DFT results

- TiO2 in the rutile structure with Al on 2 of the Ti sites and 1 O site left vacant in 8 formula units, most stable configuration found, (001)-oriented film, 0% in-plane biaxial strain, Cm symmetry, axes of the ideal rutile cell, a ≤ b, monodomain, fixed strain, 0 K: DFT (LDA) (remark: the same calculation in r2SCAN+rVV10 missed its lab check; r2SCAN+rVV10 missed a lab check of how strain shifts anatase's soft mode; undoped rutile TiO2 comes out much too soft) polarization induced by 1 MV/cm (normal to the film, in the softer sense) 5.97 μC/cm², energy density stored at 1 MV/cm (normal to the film, in the softer sense) 2.99 J/cm³
- perovskite SrTiO3 with 1 Ba for Sr in 4 formula units, (001) film clamped to the lattice of LaNiO3, space group Cmm2, pseudocubic axes a ≤ b, single domain at 0 K and fixed strain: DFT (LDA) (remark: the same calculation in r2SCAN+rVV10 missed its lab check; for one orientation of the dopants; the cell is polar, so this may be a frozen ferroelectric's response; r2SCAN+rVV10 missed a lab check of how strain shifts anatase's soft mode; omits the quantum motion that keeps real SrTiO3 non-polar) polarization induced by 1 MV/cm (normal to the film, in the softer sense) 3.34 μC/cm², energy density stored at 1 MV/cm (normal to the film, in the softer sense) 1.69 J/cm³
- SrTiO3 (perovskite, 8 f.u. cell, 4 Ca in place of Sr), one quasi-random cell, (001) film clamped to the lattice of SrVO3, space group Pm, pseudocubic axes a ≤ b, single domain at 0 K and fixed strain: DFT-PBEsol (remark: the same calculation in r2SCAN+rVV10 missed its lab check; the perovskite cell's tilts and polarity may come from its cation order; for one orientation of the dopants; the cell is polar, so this may be a frozen ferroelectric's response; r2SCAN+rVV10 missed a lab check of how strain shifts anatase's soft mode; omits the quantum motion that keeps real SrTiO3 non-polar) polarization induced by 1 MV/cm (normal to the film, in the softer sense) 5.24 μC/cm², energy density stored at 1 MV/cm (normal to the film, in the softer sense) 2.79 J/cm³
- SrTiO3 (perovskite, 4 f.u. cell, 1 Ba in place of Sr), (001) film clamped to the lattice of SrRuO3, space group Pm, pseudocubic axes a ≤ b, single domain at 0 K and fixed strain: r²SCAN+rVV10 with PBEsol's Born charges and ε∞ (remark: this method missed its lab check; for one orientation of the dopants; seems to include a switch that may be irreversible; the cell is polar, so this may be a frozen ferroelectric's response; r2SCAN+rVV10 missed a lab check of how strain shifts anatase's soft mode; omits the quantum motion that keeps real SrTiO3 non-polar) polarization induced by 1 MV/cm (normal to the film, in the softer sense) 45.99 μC/cm², energy density stored at 1 MV/cm (normal to the film, in the softer sense) 2.71 J/cm³
- SrTiO3 (perovskite, 8 f.u. cell, 4 Ba in place of Sr), one quasi-random cell, (001) film clamped to the lattice of LaNiO3, space group P42mc, pseudocubic axes a ≤ b, single domain at 0 K and fixed strain: DFT (LDA) (remark: the same calculation in r2SCAN+rVV10 missed its lab check; functionals give different forms of the perovskite cell; for one orientation of the dopants; the cell is polar, so this may be a frozen ferroelectric's response; r2SCAN+rVV10 missed a lab check of how strain shifts anatase's soft mode; omits the quantum motion that keeps real SrTiO3 non-polar) polarization induced by 1 MV/cm (normal to the film, in the softer sense) 1.84 μC/cm², energy density stored at 1 MV/cm (normal to the film, in the softer sense) 0.93 J/cm³
- anatase TiO2 with 1 Zr for Ti in 8 formula units, (101) film at -2% biaxial strain, space group Cm, the ideal anatase cell's axes, single domain at 0 K and fixed strain: r²SCAN+rVV10 with PBEsol's Born charges and ε∞ (remark: this method missed its lab check; the cell is polar, so this may be a frozen ferroelectric's response; r2SCAN+rVV10 missed a lab check of how strain shifts anatase's soft mode) polarization induced by 1 MV/cm (normal to the film, in the softer sense) 6.56 μC/cm², energy density stored at 1 MV/cm (normal to the film, in the softer sense) 3.46 J/cm³
- perovskite-type SrTiO3, (110) film clamped to the lattice of SrIrO3, space group Cc, pseudocubic axes a ≤ b, single domain at 0 K and fixed strain: DFT-PBEsol (remark: the same calculation in r2SCAN+rVV10 missed its lab check; seems to include a switch that may be irreversible; the cell is polar, so this may be a frozen ferroelectric's response; r2SCAN+rVV10 missed a lab check of how strain shifts anatase's soft mode; omits the quantum motion that keeps real SrTiO3 non-polar) polarization induced by 1 MV/cm (normal to the film, in the softer sense) 40.46 μC/cm², energy density stored at 1 MV/cm (normal to the film, in the softer sense) 5.31 J/cm³
- perovskite PbTiO3, (001) film at -1% biaxial strain, space group P4mm, pseudocubic axes a ≤ b, single domain at 0 K and fixed strain: DFT (LDA) (remark: the same calculation in r2SCAN+rVV10 missed its lab check; functionals give different space groups; the cell is polar, so this may be a frozen ferroelectric's response; r2SCAN+rVV10 missed a lab check of how strain shifts anatase's soft mode) polarization induced by 1 MV/cm (normal to the film, in the softer sense) 3.19 μC/cm², energy density stored at 1 MV/cm (normal to the film, in the softer sense) 1.61 J/cm³
- rutile TiO2 with 2 Sc for Ti and 1 O vacancy in 8 formula units, lowest arrangement found, (110) film clamped to the lattice of SnO2, space group Cm, the ideal rutile cell's axes a ≤ b, single domain at 0 K and fixed strain: r²SCAN+rVV10 with PBEsol's Born charges and ε∞ (remark: this method missed its lab check; for one orientation of the dopants; the cell is polar, so this may be a frozen ferroelectric's response; r2SCAN+rVV10 missed a lab check of how strain shifts anatase's soft mode; undoped rutile TiO2 comes out much too soft) polarization induced by 1 MV/cm (normal to the film, in the softer sense) 2.66 μC/cm², energy density stored at 1 MV/cm (normal to the film, in the softer sense) 1.36 J/cm³
- rutile-structured TiO2 with Ti-site Zr substitution (1 in 8 f.u.), (110) film clamped to the lattice of IrO2, space group P1, the ideal rutile cell's axes a ≤ b, single domain at 0 K and fixed strain: r²SCAN+rVV10 with PBEsol's Born charges and ε∞ (remark: this method missed its lab check; for one orientation of the dopants; seems to include a switch that may be irreversible; the cell is polar, so this may be a frozen ferroelectric's response; r2SCAN+rVV10 missed a lab check of how strain shifts anatase's soft mode; undoped rutile TiO2 comes out much too soft) polarization induced by 1 MV/cm (normal to the film, in the softer sense) 27.25 μC/cm², energy density stored at 1 MV/cm (normal to the film, in the softer sense) 10.36 J/cm³
- TiO2 in the rutile structure with Al on 2 of the Ti sites and 1 O site left vacant in 16 formula units, lowest arrangement found, (100) film at -2% biaxial strain, space group Cm, the ideal rutile cell's axes, single domain at 0 K and fixed strain: r²SCAN+rVV10 with PBEsol's Born charges and ε∞ (remark: this method missed its lab check; the rutile cell can't hold a distortion that may lower it; r2SCAN+rVV10 missed a lab check of how strain shifts anatase's soft mode; undoped rutile TiO2 comes out much too soft) polarization induced by 1 MV/cm (normal to the film, in the softer sense) 6.87 μC/cm², energy density stored at 1 MV/cm (normal to the film, in the softer sense) 3.40 J/cm³
- rutile-structured TiO2 with Ti-site Si substitution (1 in 8 f.u.), monodomain P1 phase at 0 K, epitaxially strained in the (101) plane to match MoO2, ideal rutile parent axes, fixed-strain conditions: r²SCAN+rVV10 with PBEsol's Born charges and ε∞ (remark: this method missed its lab check; the cell is polar, so this may be a frozen ferroelectric's response; r2SCAN+rVV10 missed a lab check of how strain shifts anatase's soft mode; undoped rutile TiO2 comes out much too soft) polarization induced by 1 MV/cm (normal to the film, in the softer sense) 5.06 μC/cm², energy density stored at 1 MV/cm (normal to the film, in the softer sense) 2.54 J/cm³
- TiO2:Al,F (rutile, 1 Al_Ti + 1 F_O in 8 f.u.), lowest-energy configuration found, (101) film epitaxially strained to IrO2, space group P1, ideal rutile axes, single domain at 0 K and constant strain: r²SCAN+rVV10 with PBEsol's Born charges and ε∞ (remark: this method missed its lab check; for one orientation of the dopants; r2SCAN+rVV10 missed a lab check of how strain shifts anatase's soft mode; undoped rutile TiO2 comes out much too soft) polarization induced by 1 MV/cm (normal to the film, in the softer sense) 8.29 μC/cm², energy density stored at 1 MV/cm (normal to the film, in the softer sense) 4.09 J/cm³
- SrTiO3 (perovskite, 8 f.u. cell, 4 Ba in place of Sr), one quasi-random cell, (001) film at 0% biaxial strain, space group Cc, pseudocubic axes a ≤ b, single domain at 0 K and fixed strain: DFT (LDA) (remark: the same calculation in r2SCAN+rVV10 missed its lab check; for one orientation of the dopants; seems to include a switch that may be irreversible; the cell is polar, so this may be a frozen ferroelectric's response; r2SCAN+rVV10 missed a lab check of how strain shifts anatase's soft mode; omits the quantum motion that keeps real SrTiO3 non-polar) polarization induced by 1 MV/cm (normal to the film, in the softer sense) 35.11 μC/cm², energy density stored at 1 MV/cm (normal to the film, in the softer sense) 3.49 J/cm³
- TiO2:Al,F (rutile, 1 Al_Ti + 1 F_O in 8 f.u.), lowest-energy configuration found, (101) film epitaxially strained to RuO2, space group P1, ideal rutile axes, single domain at 0 K and constant strain: DFT-PBEsol (remark: the same calculation in r2SCAN+rVV10 missed its lab check; for one orientation of the dopants; r2SCAN+rVV10 missed a lab check of how strain shifts anatase's soft mode; undoped rutile TiO2 comes out much too soft) polarization induced by 1 MV/cm (normal to the film, in the softer sense) 10.06 μC/cm², energy density stored at 1 MV/cm (normal to the film, in the softer sense) 4.84 J/cm³
- TiO2:Al,Ta (rutile, 1 Al_Ti + 1 Ta_Ti in 8 f.u.), most stable configuration found, pseudomorphic (110) film on RuO2, Cm symmetry, parent rutile axes a ≤ b, monodomain, 0 K, fixed strain: DFT (LDA) (remark: the same calculation in r2SCAN+rVV10 missed its lab check; for one orientation of the dopants; seems to include a switch that may be irreversible; the cell is polar, so this may be a frozen ferroelectric's response; r2SCAN+rVV10 missed a lab check of how strain shifts anatase's soft mode; undoped rutile TiO2 comes out much too soft) polarization induced by 1 MV/cm (normal to the film, in the softer sense) 23.31 μC/cm², energy density stored at 1 MV/cm (normal to the film, in the softer sense) 9.91 J/cm³
- rock-salt MgO with 1 Be for Mg in 16 formula units, (111) film at 0% biaxial strain, space group R3m, pseudocubic axes a ≤ b ≤ c, single domain at 0 K and fixed strain: DFT-PBEsol (remark: not checked against measurements; r2SCAN+rVV10 missed a lab check of how strain shifts anatase's soft mode; r2SCAN+rVV10 misses the rise in permittivity seen in real (Be,Mg)O films) polarization induced by 1 MV/cm (normal to the film, in the softer sense) 0.83 μC/cm², energy density stored at 1 MV/cm (normal to the film, in the softer sense) 0.41 J/cm³
- TiO2 in the rutile structure, (111) film strained 50% of the way to the lattice of SnO2, space group Cc, the ideal rutile cell's axes a ≤ b, single domain at 0 K and fixed strain: r²SCAN+rVV10 with PBEsol's Born charges and ε∞ (remark: this method missed its lab check; the cell is polar, so this may be a frozen ferroelectric's response; r2SCAN+rVV10 missed a lab check of how strain shifts anatase's soft mode; undoped rutile TiO2 comes out much too soft) polarization induced by 1 MV/cm (normal to the film, in the softer sense) 25.29 μC/cm², energy density stored at 1 MV/cm (normal to the film, in the softer sense) 11.69 J/cm³
- perovskite-type BaTiO3, film with 0% equibiaxial strain in the (110) plane, R3m symmetry, axes a_pc ≤ b_pc, monodomain, cell fully clamped, 0 K: DFT-PBEsol (remark: the same calculation in r2SCAN+rVV10 missed its lab check; the cell is polar, so this may be a frozen ferroelectric's response; r2SCAN+rVV10 missed a lab check of how strain shifts anatase's soft mode) polarization induced by 1 MV/cm (normal to the film, in the softer sense) 4.31 μC/cm², energy density stored at 1 MV/cm (normal to the film, in the softer sense) 2.26 J/cm³
- rock-salt MgO with 2 Be for Mg in 16 formula units, one quasi-random cell, (111) film at -1% biaxial strain, space group P1, pseudocubic axes a ≤ b ≤ c, single domain at 0 K and fixed strain: DFT-PBEsol (remark: not checked against measurements; r2SCAN+rVV10 missed a lab check of how strain shifts anatase's soft mode; r2SCAN+rVV10 misses the rise in permittivity seen in real (Be,Mg)O films) polarization induced by 1 MV/cm (normal to the film, in the softer sense) 0.79 μC/cm², energy density stored at 1 MV/cm (normal to the film, in the softer sense) 0.40 J/cm³
- rutile TiO2 with 1 Ge for Ti in 8 formula units, (101) film clamped to the lattice of MoO2, space group P1, the ideal rutile cell's axes, single domain at 0 K and fixed strain: r²SCAN+rVV10 with PBEsol's Born charges and ε∞ (remark: this method missed its lab check; the cell is polar, so this may be a frozen ferroelectric's response; r2SCAN+rVV10 missed a lab check of how strain shifts anatase's soft mode; undoped rutile TiO2 comes out much too soft) polarization induced by 1 MV/cm (normal to the film, in the softer sense) 7.75 μC/cm², energy density stored at 1 MV/cm (normal to the film, in the softer sense) 3.85 J/cm³
- Sn-doped anatase TiO2 (1 Sn replacing Ti per 8 f.u.), (101) film at -2% biaxial strain, space group Cm, the ideal anatase cell's axes, single domain at 0 K and fixed strain: DFT (LDA) (remark: the same calculation in r2SCAN+rVV10 missed its lab check; r2SCAN+rVV10 missed a lab check of how strain shifts anatase's soft mode) polarization induced by 1 MV/cm (normal to the film, in the softer sense) 4.61 μC/cm², energy density stored at 1 MV/cm (normal to the film, in the softer sense) 2.29 J/cm³
- rutile TiO2 with 1 Ge for Ti in 8 formula units, (101) film clamped to the lattice of SnO2, space group P1, the ideal rutile cell's axes, single domain at 0 K and fixed strain: DFT-PBEsol (remark: the same calculation in r2SCAN+rVV10 missed its lab check; the cell is polar, so this may be a frozen ferroelectric's response; r2SCAN+rVV10 missed a lab check of how strain shifts anatase's soft mode; undoped rutile TiO2 comes out much too soft) polarization induced by 1 MV/cm (normal to the film, in the softer sense) 5.95 μC/cm², energy density stored at 1 MV/cm (normal to the film, in the softer sense) 2.99 J/cm³
- rutile TiO2 with 2 Y for Ti and 1 O vacancy in 8 formula units, lowest arrangement found, (110) film clamped to the lattice of RuO2, space group Cm, the ideal rutile cell's axes a ≤ b, single domain at 0 K and fixed strain: DFT-PBEsol (remark: the same calculation in r2SCAN+rVV10 missed its lab check; the rutile cell is partly reconstructed; for one orientation of the dopants; the cell is polar, so this may be a frozen ferroelectric's response; r2SCAN+rVV10 missed a lab check of how strain shifts anatase's soft mode; undoped rutile TiO2 comes out much too soft) polarization induced by 1 MV/cm (normal to the film, in the softer sense) 1.05 μC/cm², energy density stored at 1 MV/cm (normal to the film, in the softer sense) 0.53 J/cm³